DFT results

[LDA on r2SCAN geometries] ZnS [P6_3mc], embedded four-layer slab with cubic stacking on (0001), two-interface total (remark: not checked against measurements): planar fault energy = -34.9 mJ/m²
[rev-vdW-DF2] the reaction Ru(Me-amd)* + H* → Ru* + HMe-amd* on Ru(10-15), HMe-amd: N,N'-dimethylacetamidine, Me-amd: N,N'-dimethylacetamidinate (remark: this method puts whole depositions too far uphill): energy of reaction with all species adsorbed separately = 0.24 eV
[rev-vdW-DF2] a 6-atom Pt cluster on monolayer WS2, lowest form found, unreacted with the surface (remark: the same calculation in r2SCAN+rVV10 missed its lab check; the program warned about an electronic state): Eb = (E_slab + n E_atom − E_cluster/slab)/n = 4.04 eV
[PBE0-D3(BJ)//ωB97X-D3(BJ)] Ir⁻ + OH channel in DEA to Ir(OH) in the gas phase (remark: not checked against measurements): thermochemical threshold Eth(0 K) = 1.81 eV